First-principles data

formula & space group & case & functional & remark & result & experiment \\
\hline
Re₃Al & Cmcm & - & DFT (PBEsol) & - & DOS near E_F (about ±0.2 eV) 0.684 states/eV per atom & - \\
Mo₁₀Ge₃Si₃ & Fmm2 & -2.4% uniaxial strain along [100] & DFT (PBE) & - & largest Ge–ligand distance in the first coordination shell 2.798 angstrom; average transverse strain 0.598 % & - \\
Ni3In2Bi2 & C2/m & +4.5% biaxial strain in the (100) plane, other dimensions held & DFT (r2SCAN) & - & DOS near E_F (about ±0.2 eV) 0.540 states/eV per atom; E_strain 41.03 meV/atom; mean in-plane stress (negative in compression) 6.730 GPa & - \\
Sr₂Pd₂Zn & C2/c & - & DFT (r2SCAN) & - & avg. NN distance at the Zn site (4 neighbors) 2.622 angstrom & - \\
SnSiO₄ & Cmmm & -3% biaxial strain in the (001) plane & DFT (PBEsol) & without LO-TO splitting & highest optical phonon frequency at Γ 890 cm^-1 & - \\
Rb₂Na₃CrO₄ & Ibam & - & PBE+U & - & total magnetic moment per atom 0.3 μ_B/atom & - \\
Hf3TiO8 & I-42m & - & revPBE & - & formation energy per atom -3.3 eV/atom & - \\
Ba₃ZrSn₂O₉ & P4/mmm & +1.2% biaxial strain in the (001) plane & DFT (PBE) & - & a-axis lattice constant 4.254 angstrom; unit-cell parameter c 12.45 angstrom; ρ 6.518 g/cm³; mean nearest-neighbour distance 2.270 angstrom; distance from barium to the closest atom in its first coordination shell 2.951 angstrom; largest Ba–ligand distance in the first coordination shell 3.008 angstrom & - \\
Ga₂AlP₃ & P3m1 & - & DFT (PBEsol) & - & a-axis lattice constant 3.857 angstrom; unit-cell parameter c 9.445 angstrom; ρ 3.538 g/cm³; mean nearest-neighbour distance 2.360 angstrom; distance from gallium to the closest atom in its first coordination shell 2.355 angstrom; largest Ga–ligand distance in the first coordination shell 2.363 angstrom & - \\
Ga₃Sc₂AlPN₅ & P3 & +3% biaxial strain in the (11-20) plane & DFT (PBEsol) & - & calculated band-gap energy 2.1 eV & - \\
MnB₄ & Immm & no spin & DFT (r2SCAN) & - & DOS near E_F (about ±0.4 eV) 0.288 states/eV per atom; total energy relative to the ferromagnetically initialized calculation 126.4 meV per Mn atom & - \\
SrTiO3 & P63/mmc & +2% uniaxial strain along [1-100] & r²SCAN+SOC & - & calculated E_g (direct) 2.245 eV & unstrained SrTiO3 (cubic perovskite, Pm-3m): smallest direct gap 3.75 eV \\
Ti₂SiGe & Pmmm & -0.5% biaxial strain in the (001) plane & rev-vdW-DF2 & - & cell volume per atom 15 A^3/atom & - \\
KCrSnO₄ & Cc & - & DFT (r2SCAN) & - & calculated E_CBM − E_VBM over the mesh k-points only (may exceed the true E_g, taken as 0 if below 0.1 eV) 0.93 eV & - \\
Sr2PdO3 & Immm & - & MACE-MPA-0 (machine-learned potential) & - & lowest zone-centre optic mode frequency (negative when imaginary) -80.86 cm^-1 & - \\
Li2NbSe2 & P-4m2 & +2.4% biaxial strain in the (001) plane & rSCAN & - & cell volume per atom 21 A^3/atom & - \\